Simulation summary

a 6-atom Au cluster on Ru(0001), unreacted with the surface | RPBE (remark: the same calculation in r2SCAN+rVV10 missed its lab check; a larger cell may hold a lower, longer shape) | energy of the heaped or upright form less the flat-lying form 0.37 eV
Ni4 cluster on Ti(0001), not reacted with the substrate | DFT-PBEsol (remark: the same calculation in r2SCAN+rVV10 missed its lab check; the program warned about an electronic state; the slab's magnetism may be an artefact) | energy of the heaped or upright form less the flat-lying form 2.45 eV
a 6-atom Fe cluster on monolayer WSe2, unreacted with the surface | rev-vdW-DF2 (remark: the same calculation in r2SCAN+rVV10 missed its lab check; a much lower form may have been missed) | energy of the heaped or upright form less the flat-lying form -1.52 eV
3-atom Ti cluster on the clean buckled-dimer Si(100)-p(2×2) surface, not reacted with the substrate | DFT-PBEsol (remark: the same calculation in r2SCAN+rVV10 missed its lab check; may include a change of the surface itself; an atom lies within the surface; rests on an intact structure that is metastable against reacting with the surface; the flat form isn't level) | energy of the heaped or upright form less the flat-lying form 1.56 eV
Ru4 cluster on Ir(111), not reacted with the substrate | r²SCAN+rVV10 (remark: this method missed its lab check) | energy of the heaped or upright form less the flat-lying form 1.40 eV
a 4-atom Mg cluster on bare TiN(111), ending in Ti, unreacted with the surface | r²SCAN+rVV10 (remark: this method missed its lab check; the slab's magnetism may be an artefact) | energy of the heaped or upright form less the flat-lying form 1.41 eV
Sb3 cluster on Mo(110), not reacted with the substrate | DFT-PBEsol (remark: the same calculation in r2SCAN+rVV10 missed its lab check) | energy of the heaped or upright form less the flat-lying form 2.92 eV
a 3-atom Ir cluster on bare RuAl(110), unreacted with the surface | DFT-PBEsol (remark: the same calculation in r2SCAN+rVV10 missed its lab check) | energy of the heaped or upright form less the flat-lying form 1.71 eV
Ti4 cluster adsorbed on clean GaN(10-10), not reacted with the substrate | r²SCAN+rVV10 (remark: this method missed its lab check; a much lower form may have been missed; rests on an intact structure that is metastable against reacting with the surface; the flat form isn't level) | energy of the heaped or upright form less the flat-lying form 2.63 eV
a 5-atom Co cluster on Co(0001), unreacted with the surface | RPBE (remark: the same calculation in r2SCAN+rVV10 missed its lab check) | energy of the heaped or upright form less the flat-lying form 0.81 eV
Ag_6/θ-TaN(0001) with 1 ML NH occupying the next N sites, not reacted with the substrate | DFT-PBEsol (remark: the same calculation in r2SCAN+rVV10 missed its lab check; a larger cell may hold a lower, longer shape; an idealized termination) | energy of the heaped or upright form less the flat-lying form -0.06 eV
Mo_6/graphene, not reacted with the substrate | rev-vdW-DF2 (remark: the same calculation in r2SCAN+rVV10 missed its lab check) | energy of the heaped or upright form less the flat-lying form -2.11 eV